| Formula | Symmetry | Theory | N_5d(EF) of Ba in states/(eV·Ba atom) | N_2p(EF) of B in states/(eV·B atom) | N_2p(EF) of F in states/(eV·F atom) |
|---|---|---|---|---|---|
| Ba(BF4)3 | P63/m | r²SCAN | 0.009 | 0.003 | 0.97 |